MnFe2Ni3 (Pmmm) by GGA-PBE → DOS within ~0.2 eV of E_F 1.007 states/eV per atom, spin polarisation near the Fermi level 24.48 %, largest atomic spin magnetic moment 2.529 μ_B